r2SCAN+rVV10//rev-vdW-DF2 predicts that the surface reaction SiH3Cl* → SiH3* + Cl* over CoSi(100) (Co/Si termination) at an iPr-dad coverage of 0.6 per nm² (1.56 nm² cell, iPr-dad: 1,4-diisopropyl-1,4-diazabutadiene) (remark: the same calculation in rev-vdW-DF2 missed its lab check on clean surfaces' barriers; the energy of spin polarization is rev-vdW-DF2's; the slab's lower magnetic state isn't used) has a reverse activation barrier from the separately adsorbed products of 0.64 eV.
DD-PBE0 on HSE06 geometries predicts that a substitutional nitrogen impurity at the oxygen site adjacent to a substitutional tungsten impurity at the hafnium site in ordered Hf0.5Zr0.5O2 (Pc) (polar orthorhombic phase, Hf and Zr in alternate (001) planes, charge -1, spin 1, on the O site with 2 Hf and 2 Zr at a mean 2.19 Å, about C1 symmetry, nucleus: Zr with 6 O at 2.11 to 2.33 Å and 1 N at 2.18 Å, 3.35 Å from the atom with the most spin) has a net spin on the atom (in its Voronoi cell) of 0.014 electrons.
HSE06 on r2SCAN+rVV10 geometries gives perovskite BaZrO3 with 1 Y for Zr and 1 Ta for Zr in 8 formula units (lowest arrangement found, stress-free, space group P4/m) (remark: not checked against measurements) a calculated band gap of 4.41 eV.
ωB97M-V/C-PCM//B3LYP-D4 gives the aqueous cleavage of the Si-C bond of Si(OH)3-CH2F (a cluster model of a low-k film, as made or after a plasma) by OH⁻ (3 additional explicit water molecules, 1 M etchant, associative mechanism) (remark: this method missed its lab check; the change with temperature is unreliable) a log10 of the Eyring rate per bond in s⁻¹ (80 °C, 1 mol/L of etchant) of -1.2.
r2SCAN on r2SCAN+rVV10 geometries predicts that a Cl atom (in ClH2Si; bonded to Si; accepting 2 H bonds from N) of the adsorbed product of the step N-H* + SiH2Cl2 → N-SiH2Cl* + HCl on fully NH-covered TiN(111), with NH on the N sites that continue the bulk lattice (coverage 1.08 × 10¹⁴ cm⁻²) (remark: an idealized termination; the product may have lower forms) has a Bader charge of Cl (ground state) of -0.78 e.
r2SCAN+rVV10 predicts that a slab model of the tetragonal HfO2 (101) surface (P42/nmc, free-standing, 6 cation layers) (indexed on a 3.6 × 3.6 × 5.2 Å cell, with 2 H2O taken up on each face, doped with 2 Y for Hf and 1 O vacancy per 45 Å² cell, dopants in the second cation layer at the face with the lower vacuum level before doping) (remark: not checked against measurements) has a mean effective coordination number of Y of 7.55, a mean bond length of Y of 2.333 Å, a mean Bader charge of Y of 2.26 e, a shortest distance from Y to Y of 3.54 Å, a shortest distance from Y to O vacancy of 3.61 Å and a mean change in the bond vectors far from the dopants of 0.03 Å.
RPBE//rev-vdW-DF2 predicts that SiCl2CH3(ads) → SiClCH3(ads) + Cl(ads) on Ti5Si3(0001) with mixed Si/Ti termination (remark: not checked against measurements; the program warned about an electronic state) has a reaction energy (each species adsorbed separately) of -1.00 eV.
TASK on r2SCAN+rVV10 geometries gives 2H-WS2 (P63/mmc) with Ge on 2.08% of the S sites (7.7×10²⁰ cm⁻³) (bulk layered crystal, periodic array of neutral dopants, at the undoped r2SCAN+rVV10 lattice, site symmetry 3m, no spin-orbit coupling) (remark: not checked against measurements; another form is close in energy, and other methods may prefer it) a band velocity relative to the undoped band's (corrected for the array's band folding, valence band, at the level that one hole per dopant would reach) of 0.87, a spectral weight kept by the unfolded band (valence band, at the level that one hole per dopant would reach) of 75 %, a share of the band on Ge (valence band, at the level that one hole per dopant would reach) of 7.7 % and a share of the band on the replaced atom before doping (valence band, at the level that one hole per dopant would reach) of 0.7 %.
HSE06 predicts that a substitutional aluminum impurity at the titanium site in rhombohedral Pb2ZrTiO6 (R3m) has a displacement of the Al atom from the lattice site (charge +1) of 0.15 Å.
r2SCAN gives an O atom (bonded to 3 Ga; 2.72 Å from the defect) at an O vacancy (charge +2; the missing O was bonded to 3 Ga; nearest metals Ga at 1.6 Å, Ga at 2.4 Å, Ga at 3.1 Å, In at 3.3 Å and Ga at 3.6 Å) in a-In-Ga-O (cation ratio In:Ga = 1:5) (remark: such values missed their lab check; a learned potential made the glass; includes a lasting rearrangement of the glass) a quadrupole coupling C_Q of ¹⁷O of 5.49 MHz and a field-gradient asymmetry η of 0.81.
HISS gives an O vacancy near the interface of amorphous ZrO2 on amorphous Al2O3 (0.1 Å into the amorphous Al2O3 from interface 1, at a site bonded to 2 Al + 1 Zr) (remark: one site in one model; shallow levels aren't counted; includes a wider rearrangement of the stack; a lower structure may be missing) a stable charge with the Fermi level at the VBM of amorphous ZrO2 of 2 e and a stable charge with the Fermi level at the CBM of amorphous ZrO2 of -1 e.
ωB97X-D3(BJ) gives the transition state for conversion of Ti(OH)2Cl2 and H2O into Ti(OH)3Cl and HCl by homogeneous vapor-phase protonolysis (singlet pathway) a H-Cl distance (forming bond) of 1.52 Å and a H-Cl Mayer bond order (forming bond) of 0.55.